Calculated properties

trigonal Ta2N (ditantalum nitride) [P-31m, trigonal], interstitial carbon, another low site, C next to 6 Ta, host N displaced off the lattice sites, 2.14 Å from the nearest ideal Ta site / RPBE on rescaled r2SCAN geometries (remark: not checked against measurements; the lowest interstitial has a host atom off its site, which may take a high barrier to reach) / relative energy (above r2SCAN's most stable site, which has C next to 6 Ta, host N displaced off the lattice sites; without zero-point energy) 0.07 eV
tetragonal HfSiO4 (hafnium silicate) [I41/amd, tetragonal], silicon on the hafnium site paired with silicon on the hafnium site, charge -1, spin 1/2, about C1 symmetry, nucleus: O with 2 Si at 1.68 to 1.79 Å and 1 Hf at 2.27 Å, 1.79 Å from the atom with the most spin / hybrid DFT (HSE06) (remark: this charge is never the stable one) / net p spin on the atom (in its PAW sphere) 0.038 electrons